Calculated properties

1. diamond cubic Si (Fd-3m), interstitial Rh, charge 0, spin 1/2, about C2v symmetry, nucleus: Si with 4 Si at 2.32 to 2.40 Å and 1 Rh at 2.41 Å, 2.41 Å from the atom with the most spin, mean of 2 alike: PBEsol on HSE06 geometries (remark: not a gapped ground state in this method; sensitive to the k-mesh; the isotropic part lacks core polarization) isotropic HFCC of ²⁹Si -6.83 MHz, ²⁹Si anisotropic HFCC A_aniso (A∥ = A_iso + 2A_aniso) -5.64 MHz
2. 4H-carborundum, N_i–O_i, 4H polytype, charge +2, spin 1/2, about Cs symmetry, nucleus: Si with 1 N at 1.68 Å, 1 O at 1.74 Å and 2 C at 1.77 Å, 1.68 Å from the atom with the most spin: DD-PBE0 on HSE06 geometries (remark: the isotropic part lacks core polarization) isotropic HFCC of ²⁹Si 17.3 MHz, ²⁹Si anisotropic HFCC A_aniso (A∥ = A_iso + 2A_aniso) -0.43 MHz